| compound | space group | functional | result |
|---|---|---|---|
| CsRbBeBr4 | P21/m | r2SCAN+rVV10 | Be–Br nearest-neighbor distance 2.18 Å; Rb–Br nearest-neighbor distance 3.36 Å; Cs–Br nearest-neighbor distance 3.66 Å |
| Pt3 Sn1 Y4 | Pmm2 | r2SCAN meta-GGA | Y–Pt nearest-neighbor distance 2.84 Å; nearest-neighbour Pt–Pt distance 2.88 Å; Pt–Sn nearest-neighbor distance 2.88 Å |
| Y2Pd4Zn5 | Fmmm | r2SCAN meta-GGA | Pd–Zn nearest-neighbor distance 2.55 Å; nearest-neighbour Zn–Zn distance 2.61 Å; Y–Pd nearest-neighbor distance 3.01 Å |
| Mg3ZrRh4 | R-3m | r2SCAN meta-GGA | Mg–Rh nearest-neighbor distance 2.66 Å; Zr–Rh nearest-neighbor distance 2.68 Å |
| Cu3 Sn2 Sr1 | C2/m | r2SCAN meta-GGA | nearest-neighbour Cu–Cu distance 2.37 Å; Cu–Sn nearest-neighbor distance 2.55 Å; Sr–Cu nearest-neighbor distance 3.18 Å |
| Ru1 Zr2 | Cmcm | r2SCAN meta-GGA | Zr–Ru nearest-neighbor distance 2.77 Å |
| C18H14HgN4S2 | P-1 | r2SCAN+rVV10 | N–H nearest-neighbor distance 1.01 Å; C–H nearest-neighbor distance 1.08 Å; C–N nearest-neighbor distance 1.33 Å; nearest-neighbour C–C distance 1.38 Å; C–S nearest-neighbor distance 1.72 Å; Hg–N nearest-neighbor distance 2.31 Å |
| As1 Fr1 O2 | Pbcm | r2SCAN meta-GGA | As–O nearest-neighbor distance 1.69 Å; Fr–O nearest-neighbor distance 2.99 Å |
| Ge1 H1 Pt2 Pu1 | Cmcm | r2SCAN meta-GGA | Pt–H nearest-neighbor distance 1.77 Å; Pt–Ge nearest-neighbor distance 2.52 Å; Pu–H nearest-neighbor distance 2.77 Å |
| As1 Pt3 V12 | Pmmm | r2SCAN meta-GGA | nearest-neighbour V–V distance 2.32 Å; V–As nearest-neighbor distance 2.62 Å; V–Pt nearest-neighbor distance 2.64 Å |
| RbAlThSe4 | P21/m | r2SCAN+rVV10 | Al–Se nearest-neighbor distance 2.34 Å; Th–Se nearest-neighbor distance 2.92 Å; Rb–Se nearest-neighbor distance 3.33 Å |
| LaCo2BP | I4mm | r2SCAN meta-GGA | Co–B nearest-neighbor distance 1.99 Å; Co–P nearest-neighbor distance 2.19 Å; La–P nearest-neighbor distance 3.05 Å |
| Cu4 In1 Sn1 | F-43m | r2SCAN meta-GGA | nearest-neighbour Cu–Cu distance 2.51 Å; Cu–In nearest-neighbor distance 2.95 Å; Cu–Sn nearest-neighbor distance 2.95 Å |
| NaCu2O2 | Pnma | r2SCAN meta-GGA | Cu–O nearest-neighbor distance 1.83 Å; Na–O nearest-neighbor distance 2.30 Å |
| Fe2 Se1 Te3 | Pm | r2SCAN meta-GGA | Fe–Se nearest-neighbor distance 2.60 Å; Fe–Te nearest-neighbor distance 2.64 Å |
| Ir1 Rh1 Y1 Zr1 | P4mm | r2SCAN meta-GGA | Zr–Rh nearest-neighbor distance 2.80 Å; Zr–Ir nearest-neighbor distance 2.81 Å; Y–Ir nearest-neighbor distance 3.02 Å |
| As1 Br2 P1 Sr4 | P2/m | r2SCAN+rVV10 | Sr–P nearest-neighbor distance 3.00 Å; Sr–As nearest-neighbor distance 3.04 Å; Sr–Br nearest-neighbor distance 3.32 Å |
| C7H6BrN5 | P-1 | r2SCAN+rVV10 | C–H nearest-neighbor distance 1.08 Å; nearest-neighbour N–N distance 1.31 Å; C–N nearest-neighbor distance 1.33 Å; nearest-neighbour C–C distance 1.38 Å; C–Br nearest-neighbor distance 1.89 Å |
| U4PSe3 | P2/m | r2SCAN meta-GGA | U–P nearest-neighbor distance 2.84 Å; U–Se nearest-neighbor distance 2.90 Å |
| In3Ga2Sn3 | P-1 | r2SCAN meta-GGA | nearest-neighbour Ga–Ga distance 2.59 Å; Ga–Sn nearest-neighbor distance 2.82 Å; In–Sn nearest-neighbor distance 2.94 Å |
| Pd5 Sn3 Sr2 | Ibam | r2SCAN meta-GGA | Pd–Sn nearest-neighbor distance 2.63 Å; Sr–Pd nearest-neighbor distance 3.19 Å |
| Ga1 Pt2 Zr1 | P63/mmc | r2SCAN meta-GGA | Pt–Ga nearest-neighbor distance 2.59 Å; Pt–Zr nearest-neighbor distance 2.85 Å |
| Ir1 O3 Tl1 | R-3 | r2SCAN+rVV10 | Ir–O nearest-neighbor distance 1.96 Å; Tl–O nearest-neighbor distance 2.49 Å |
| F6 In1 K3 | Pn-3 | r2SCAN meta-GGA | In–F nearest-neighbor distance 2.08 Å; K–F nearest-neighbor distance 2.55 Å |
| Au6 Pd1 | R-3m | r2SCAN meta-GGA | nearest-neighbour Au–Au distance 2.79 Å; Pd–Au nearest-neighbor distance 2.80 Å |
| Dy1 Ho2 Rb3 S6 | C2/m | r2SCAN+rVV10 | Ho–S nearest-neighbor distance 2.74 Å; Dy–S nearest-neighbor distance 2.75 Å; Rb–S nearest-neighbor distance 3.29 Å |
| F6 Tl1 V1 Zn1 | Imma | r2SCAN+U | V–F nearest-neighbor distance 1.91 Å; Zn–F nearest-neighbor distance 1.98 Å; Tl–F nearest-neighbor distance 2.68 Å |
| Fe1 Ni6 Zn5 | Cmmm | r2SCAN meta-GGA | Fe–Ni nearest-neighbor distance 2.46 Å; Ni–Zn nearest-neighbor distance 2.46 Å |
| Ti3TaIr12 | P4/mmm | r2SCAN meta-GGA | Ti–Ir nearest-neighbor distance 2.71 Å; nearest-neighbour Ir–Ir distance 2.73 Å; Ta–Ir nearest-neighbor distance 2.73 Å |
| YNi2B6 | Immm | r2SCAN meta-GGA | nearest-neighbour B–B distance 1.69 Å; Ni–B nearest-neighbor distance 2.05 Å; Y–B nearest-neighbor distance 2.68 Å |
| Ag4 Al1 La1 | Cmmm | r2SCAN meta-GGA | Ag–Al nearest-neighbor distance 2.74 Å; La–Ag nearest-neighbor distance 3.22 Å |
| Sr4AlGe3 | Pmm2 | r2SCAN meta-GGA | Al–Ge nearest-neighbor distance 2.61 Å; nearest-neighbour Ge–Ge distance 2.65 Å; Sr–Ge nearest-neighbor distance 3.31 Å; Sr–Al nearest-neighbor distance 3.36 Å |